Computed values

We ran HSE06-D3(BJ)//r2SCAN+rVV10 on dicarbonyl(cyclopentadienyl)(ethyl)ruthenium adsorbed on a full inhibitor layer of (dimethylamino)trimethylsilane (bound by SiMe3(NMe2) + H* → SiC3H9* + C2H7N; 2.8 per nm²), less one molecule per cell, on amorphous SiO2 with 4.1 OH per nm² (1.45 nm² cell) (remark: not checked against measurements; one patch of a glass that a learned potential made; the slab has a lower form) and found that its molecular adsorption energy (negative if bound) is -0.81 eV.